Compound; Space group; Case; Functional; Energy of the lowest unoccupied d state above the CBM (G0W0 from r2SCAN) [eV]
MgVO2; I41/amd; start: r²SCAN; spin-polarised G0W0@r²SCAN; 0.71